With r2SCAN meta-GGA, we obtain for LaAuO3 (space group Pbcm) a net magnetic moment of 0.00 μB/atom.
Calculations on In1 P1 S1 Si1 (space group P6_3mc) with r2SCAN+rVV10 yield a shear modulus of 24 GPa and a Young's modulus of 59 GPa.